DFT results

When CsCuSiS3 in C2/m is calculated with DFT (PBEsol), the shear elastic modulus is 4 GPa and the Young's modulus is 11 GPa. When Ru5Al3 in Im-3m, no. 229 is calculated with r2SCAN meta-GGA, the shear elastic modulus is 118 GPa and the Young's modulus is 303 GPa. When CaCu6O8 in Fm-3m, no. 225 is calculated with r2SCAN meta-GGA, the shear elastic modulus is 45 GPa and the Young's modulus is 123 GPa. We ran r2SCAN meta-GGA on W2Mo2Si8H in Cmm2, no. 35 (without spin polarization) and found that its cell volume per atom is 12.6 Å3/atom. We ran r2SCAN meta-GGA on AgMg2ScTe4 in I-42m, no. 121 and found that its formation energy from the elements is -0.92 eV per atom. We ran r2SCAN meta-GGA on OsAl2 in P6222, no. 180 and found that its density ρ is 9.76 g/cc and its cohesive energy per atom is 5.71 eV per atom. We ran r2SCAN meta-GGA on Li8Ti12B32Br in R-3m and found that its density ρ is 3.27 g/cc, its formation energy ΔE_cp relative to the most competing phases is 6 meV per atom, its cohesive energy per atom is 5.95 eV per atom and its electronic density of states at the Fermi level N(E_F) is 0.12 per eV per atom. When ZrSbPS2 in R3m, no. 160 is calculated with HSE06 hybrid DFT, the theoretical electronic band gap is 0.07 eV.